r2SCAN run on Pb2Pt3 (space group Pnma, orthorhombic) finished: compression modulus = 120 GPa
r2SCAN+U run on V2SiO4 (space group Fd-3m, cubic) finished: compression modulus = 204 GPa
r2SCAN+rVV10 run on Ca3SrSe2S2 (space group I4/mmm, tetragonal) finished: compression modulus = 56 GPa
r2SCAN run on AgZr4Se2 (space group I4/mmm, tetragonal) finished: compression modulus = 54 GPa
r2SCAN run on TiAl2O5 (space group C2/c, monoclinic) finished: compression modulus = 229 GPa
r2SCAN+U run on Zn4Fe2O7 (space group C2/m) finished: compression modulus = 39 GPa
r2SCAN run on CsZn4(BO3)3 (space group P2/c) finished: compression modulus = 72 GPa
r2SCAN run on Zn4VZr (space group P4/mmm, tetragonal) finished: compression modulus = 102 GPa
r2SCAN run on Ti8Nb3SbO26 (space group P1) finished: compression modulus = 152 GPa
PBEsol run on Ti8Cd4N7 (space group P-3m1, trigonal) finished: compression modulus = 170 GPa
r2SCAN run on Sc3Si2 (space group P63mc, hexagonal) finished: compression modulus = 90 GPa
r2SCAN run on Mg2Ni2Zn (space group I4/mmm) finished: compression modulus = 82 GPa
r2SCAN run on InZn5Te6 (space group R3m, rhombohedral) finished: compression modulus = 45 GPa
r2SCAN run on Hg3Ge23 (space group Pm-3n, cubic) finished: compression modulus = 65 GPa
r2SCAN+rVV10 run on LiSbTe2 (space group R-3m) finished: compression modulus = 35 GPa
r2SCAN run on GaInN2 (space group Pmc21, orthorhombic) finished: compression modulus = 165 GPa